Computed values

Formula  Symmetry  Method  Wavelength (dip in reflectance) [nm]  Reflectance (dip in reflectance) [%]
Zr2Ag  I4/mmm, No. 139  r2SCAN  560  56
Sc2GaGe  P21/m  r2SCAN  660  39
MnP-type MoAs  Pnma, No. 62  r2SCAN  540  44
Zr2Pd3Cu  P4mm, No. 99  r2SCAN  700  34
TiTaGaC  P63mc  r2SCAN  520  45
CaLaMg10  Pmmm, No. 47  r2SCAN  560  68
La2Pt4Zn5  Fmmm, No. 69  r2SCAN  520  46
BaCu2SnGe  P4/nmm, No. 129  r2SCAN  480  35
ScZrGa6  P4/mmm, No. 123  r2SCAN  660  59
BiGaSbO6  P-31c  r2SCAN  410  8
AgTe  C2/m, No. 12  r2SCAN+rVV10  680  30
CaIr4Zn8  I4/mmm, No. 139  r2SCAN  400  34
LiPrSn2  Cmcm  r2SCAN  460  48
Y3Mg3CuSn2  P-62m, No. 189  r2SCAN  560  51
Ta2NbS6  C2/m, No. 12  r2SCAN+rVV10  400  17
SrAg2SnGe  I4mm, No. 107  r2SCAN  670  35
Ti3Ni2Cu3  P-62m  r2SCAN  480  51
Rh3VS4  P-43m, No. 215  r2SCAN  580  32
Pd2MnAl  P4/mmm, No. 123  r2SCAN  600  46
Ba3Au2Si4  C2/m, No. 12  r2SCAN  530  33
Ca2TiIr4Ge3  P-4m2  r2SCAN  520  41
BaCuIn2  Cmcm, No. 63  r2SCAN  580  48
CaYAu2  P4/mmm, No. 123  r2SCAN  490  26
ScRhInAl4  P4/mmm, No. 123  r2SCAN  440  45